Q: What does HSE06 (relaxed in HSE06) give for Cl_i in a-In-Ga-O (In:Ga = 3:1) (site mean, EF set to the CBM, μ = ½E(Cl2)) (remark: a learned potential made the glass; not checked against measurements)?
A: The formation energy (charge -1) is 0.07 eV.

Q: What does rev-vdW-DF2 give for CH2CHO* on Mo(110) (remark: this method missed its lab check)?
A: The formation energy (against CH4(g), H2O(g) and H2(g)) is 0.61 eV.

Task: estimate the rev-vdW-DF2 result for cyclo[CCCHCHCHCHCHCH]* on Si-terminated IrSi(011) (lattice axes b < a < c) (remark: this method missed its lab check).
Answer: formation energy (against CH4(g) and H2(g)) 9.63 eV

Task: estimate the DFT (r2SCAN) result for the N-for-O substitution in amorphous Ga-Zn oxide with 5 Ga to every 1 Zn (O site originally coordinated by three Ga at 1.85, 1.85 and 1.89 Å, Fermi level at the CBM, relative to ½N2 and ½O2) (remark: a learned potential made the glass; not checked against measurements, and a related check on crystals missed; a single hole may be bound too weakly; one site in one model).
Answer: formation energy (charge 0) 4.66 eV

Q: What does rev-vdW-DF2 give for SiHN(C(CH3)(NCH(CH3)2))(CH(CH3)2) adsorbed on Ni/Si-terminated NiSi(010) (axes b < a < c) (remark: this method missed its lab check)?
A: The formation energy (against CH4(g), NH3(g), SiH4(g) and H2(g)) is 4.28 eV.

Q: What does rev-vdW-DF2 give for adsorbed CCHCHCHCCHCHC on Rh(111) with preadsorbed N at 4.0 atoms/nm² (1.01 nm² of surface per periodic cell) (remark: this method missed its lab check on clean surfaces; the layer rearranges into a higher form than its reference, and a lower one may exist)?
A: The formation energy (against CH4(g) and H2(g)) is 8.40 eV and the change in adsorption energy from the clean surface (positive if weaker) is 1.00 eV.

Task: estimate the hybrid DFT (HSE06) result for interstitial oxygen in low-density amorphous InGaZnO4 (5.53 g/cm³) (site with a peroxide configuration at q = 0, O–Ga = 1.87 Å and O–Zn = 1.95 Å on one O, O–Zn = 1.96 and 2.19 Å on the other, EF at the CBM, referenced to ½O2) (remark: a learned potential made the glass; not checked against measurements, and a related check on crystals missed; one site in one model; includes a lasting rearrangement of the glass).
Answer: formation energy (charge 0) 1.13 eV

Task: estimate the rev-vdW-DF2 result for SiFI on the mixed cobalt/silicon-terminated CoSi (100) surface (remark: this method missed its lab check).
Answer: formation energy (against HF(g), SiH4(g), HI(g) and H2(g)) -3.35 eV

Q: What does rev-vdW-DF2 give for SiCl adspecies on the Si termination of Mo3Si(110) (remark: this method missed its lab check)?
A: The formation energy (against SiH4(g), HCl(g) and H2(g)) is -1.50 eV.

Task: estimate the r2SCAN+rVV10//rev-vdW-DF2 result for WO(C2H4)F3* on W(110) (remark: the same calculation in rev-vdW-DF2 missed its lab check).
Answer: formation energy (against W(s), CH4(g), HF(g), H2O(g) and H2(g)) -3.71 eV

Task: estimate the rev-vdW-DF2 result for CHOH adspecies on the Si termination of NiSi2(111) (remark: this method missed its lab check).
Answer: formation energy (against CH4(g), H2O(g) and H2(g)) 1.93 eV

Q: What does rev-vdW-DF2 give for CF3C(O)CC(O)CF2O* on Cu(111) (remark: this method missed its lab check)?
A: The formation energy (against H2O(g), CH4(g), HF(g) and H2(g)) is 10.21 eV.

Task: estimate the r2SCAN+rVV10//rev-vdW-DF2 result for Ta(CH3O)3(NH3) adsorbed on N-terminated ε-TaN(10-11) (remark: the same calculation in rev-vdW-DF2 missed its lab check).
Answer: formation energy (against Ta(s), CH4(g), H2O(g), NH3(g) and H2(g)) -3.00 eV

Q: What does hybrid DFT (HSE06) give for the F-for-O substitution in amorphous Ga-Zn oxide with 1 Ga to every 1 Zn (O site, pre-defect bonds 1.80/1.83 Å to Ga and 1.95 Å to Zn, EF = EC, vs. ½F2 and ½O2) (remark: a learned potential made the glass; not checked against measurements; one site in one model)?
A: The formation energy (charge +1) is -0.19 eV and the formation energy (charge -1) is 0.66 eV.

Task: estimate the DFT (r2SCAN) result for O_i in a-In-Ga-O (In:Ga = 1:5) (at a site where it rests at charge 0 as a peroxide ion, with O bonded to Ga at 1.94 Å, Ga at 1.95 Å, and O bonded to Ga at 1.94 Å, Fermi level at the conduction band minimum, against ½O2) (remark: a learned potential made the glass; not checked against measurements, and a related check on crystals missed; one site in one model; includes a lasting rearrangement of the glass).
Answer: formation energy (charge -2) -1.24 eV

Q: What does hybrid DFT (HSE06) give for N_O in amorphous In-Ga-Zn-O (In:Ga:Zn = 2:1:2) (threefold O site in the pristine host with Zn at 1.97 Å and In at 2.04 and 2.09 Å, EF = EC, ½N2 and ½O2 as references) (remark: a learned potential made the glass; not checked against measurements, and a related check on crystals missed; one site in one model)?
A: The formation energy (charge +1) is 5.40 eV and the formation energy (charge -1) is 4.53 eV.